{"formula": "Ga5As3Te3", "sg": "Cm", "case": "neutral Ga vacancy (VGa)", "xc": "r2SCAN+rVV10", "vacancy-induced change in total magnetic moment [Bohr magnetons]": 0.00}
{"formula": "zircon-type ScVO4", "sg": "I41/amd", "case": "(100) surface", "xc": "DFT (r2SCAN)", "electron affinity χ from a semilocal functional [eV]": 5.07, "semi-local DFT ionization potential (IP) [eV]": 8.09}